| crystal | symmetry | method | excess of the least direct gap over the band gap by DD-r2SCANH [eV] |
|---|---|---|---|
| Ba2GeSe4 | P21/m | DD-r2SCANH with spin-orbit coupling | 0.00 |